Calculated properties

VNb₂TaSi₄ (space group No. 25) by PBE → V/N 15.4 Å3/atom
LiScF4 (space group R-3m) by SevenNet-0 (machine-learned potential) → lowest optical phonon frequency at Γ (imaginary shown as negative) -160.1 cm⁻¹
Al₄TeSeS₂ (space group No. 156) by HSE06@PBE → calculated band gap 1.18 eV
HfTi₅N₆ (space group No. 12), (010)-plane biaxial strain: +1.6% by LAK → average DOS within approximately ±0.4 eV of the Fermi level 0.440 states/eV per atom, ΔE vs. the undeformed cell 9.296 meV atom⁻¹, ⟨σ_∥⟩ (tension positive) 8.655 GPa
rock-salt TiN (space group Fm-3m), +1.5% biaxial strain in the (110) plane by PBE → lowest optical phonon frequency at Γ (imaginary shown as negative) 460.7 cm⁻¹
Hf2N2S (space group P-3m1) by PET-OMat-S+D3(BJ) (machine-learned potential) → lowest optical phonon frequency at Γ (imaginary shown as negative) 118.0 cm⁻¹
TaTi₂VSi₄ (space group No. 25) by LAK (remark: doubtful: the k-mesh, or the interpolation on it, may be too coarse) → average DOS within approximately ±0.2 eV of the Fermi level 0.492 states/eV per atom
AgInSb2 (space group C2/m) by r2SCAN → V/N 25.4 Å3/atom